Calculated properties

threefold vacancy beside Ta and Sr in HfO2 at Δμ(O) = −3 eV was studied in VASP (HSE06 single points, Freysoldt), where its trap depth E$_{t}$ for the first electron equals 1.76 eV, its U value of the defect equals 0.308 eV and its binding energy E$_{b}$ equals 2.29 eV.